{"compound": "tetragonal Ga2MoTi3", "space_group": "P4/mmm", "method": "r²SCAN", "remark": "metallic, and in good metals electrons carry most of the heat", "K/μ": 2.72, "longitudinal acoustic velocity [km/s]": 5.57, "shear wave velocity [km/s]": 2.77, "vm [km/s]": 3.10, "TD [K]": 369, "minimum lattice thermal conductivity [W/(m K)]": 0.98}